Calculated properties

Sc5GeTe5 [C2/m]; vdW-DF3-opt2; density 5.45 g/cm³; energy above competing phases 17 meV/atom; states at Fermi level 0.27 per eV per atom
ordered Zr0.5Ti0.5Zn [Fm-3m]; r2SCAN meta-GGA; density 6.66 g/cm³; energy above competing phases 31 meV/atom; cohesive energy 3.59 eV/atom; states at Fermi level 0.22 per eV per atom
CaGe4O9 [C2]; r2SCAN meta-GGA; density 4.63 g/cm³; energy above competing phases 35 meV/atom; cohesive energy 5.10 eV/atom [observed: CaGe4O9 (hexagonal): density 4.61 g/cm³]
MoZr2Si2 [P4/mbm]; r2SCAN meta-GGA; density 6.49 g/cm³; energy above competing phases 8 meV/atom; cohesive energy 6.11 eV/atom; states at Fermi level 0.31 per eV per atom
Cr2Sr3O8 [R-3m]; r2SCAN meta-GGA; density 4.57 g/cm³; energy above competing phases -16 meV/atom; states at Fermi level 0.20 per eV per atom
chalcopyrite AgTlSe2; r2SCAN+rVV10; density 6.80 g/cm³; energy above competing phases 25 meV/atom; cohesive energy 2.95 eV/atom; states at Fermi level 0.01 per eV per atom
chalcopyrite SnBeAs2; r2SCAN meta-GGA; density 5.18 g/cm³; energy above competing phases -73 meV/atom; cohesive energy 3.45 eV/atom
VTaO4 [I41md]; r2SCAN meta-GGA; density 7.42 g/cm³; energy above competing phases -35 meV/atom; cohesive energy 6.94 eV/atom
ZrHf2N4 [Pnma]; r2SCAN meta-GGA; density 9.99 g/cm³; energy above competing phases 19 meV/atom; cohesive energy 7.20 eV/atom
BiRhBa [Pnma]; r2SCAN meta-GGA; density 9.18 g/cm³; energy above competing phases 168 meV/atom; cohesive energy 3.81 eV/atom; states at Fermi level 0.65 per eV per atom
CuPr2Si [P21/m]; r2SCAN meta-GGA; density 6.22 g/cm³; energy above competing phases 32 meV/atom; states at Fermi level 0.78 per eV per atom
YNi5Ge3 [Pnma]; r2SCAN meta-GGA; density 8.10 g/cm³; energy above competing phases -14 meV/atom; cohesive energy 4.86 eV/atom; states at Fermi level 0.45 per eV per atom
LiMo2O4 [Imma]; r2SCAN+U; density 5.24 g/cm³; energy above competing phases 33 meV/atom
HgTm2 [Pnma]; r2SCAN+rVV10; density 11.67 g/cm³; states at Fermi level 0.22 per eV per atom
Pu6Tl2C [Fm-3m]; r2SCAN meta-GGA; density 13.76 g/cm³; energy above competing phases -72 meV/atom; cohesive energy 3.83 eV/atom; states at Fermi level 0.77 per eV per atom
InGa3N4 [P-43m]; r2SCAN meta-GGA; density 6.39 g/cm³; energy above competing phases 55 meV/atom; cohesive energy 4.22 eV/atom
alpha′-V2NaO5; r2SCAN+U; density 3.49 g/cm³; energy above competing phases -4 meV/atom [observed: V2NaO5 (α', Pmn21): density 3.42 g/cm³ (directly measured density)]
Ga3ZnTi5 [P63/mcm]; r2SCAN meta-GGA; density 6.01 g/cm³; energy above competing phases 15 meV/atom; cohesive energy 4.17 eV/atom; states at Fermi level 0.66 per eV per atom
IrFe2 [I4/mmm]; r2SCAN meta-GGA; density 12.97 g/cm³; energy above competing phases 10 meV/atom; cohesive energy 5.65 eV/atom; states at Fermi level 0.50 per eV per atom
Sc2O2S [P63/mmc]; r2SCAN meta-GGA; density 3.78 g/cm³; energy above competing phases -34 meV/atom; cohesive energy 6.66 eV/atom
Sr2NiSe3O9 [P-1]; r2SCAN+U; density 4.54 g/cm³; energy above competing phases -8 meV/atom
In2C3N6 [R-3c]; r2SCAN meta-GGA; density 3.75 g/cm³; energy above competing phases -2 meV/atom; cohesive energy 5.17 eV/atom
TiSnO4 [Cmmm]; r2SCAN meta-GGA; density 5.67 g/cm³; energy above competing phases 25 meV/atom; cohesive energy 5.79 eV/atom
ordered TiGe0.5Si0.5 [P21/m]; r2SCAN meta-GGA; density 5.32 g/cm³; energy above competing phases 15 meV/atom; cohesive energy 5.19 eV/atom; states at Fermi level 0.24 per eV per atom